DFT results

With r2SCAN, we obtain for SrAu$_5$ (P6/mmm, no. 191) (+1.5% axial strain in the [0001] direction) a lowest ω$_{opt}$(Γ) (< 0 if imaginary) of 37.37 1/cm.
With LDA, we obtain for ZnMn2O4 (Imma) (-1% biaxial strain in the (001) plane) a highest spin magnetic moment among all atomic sites of 4.465 μ_B.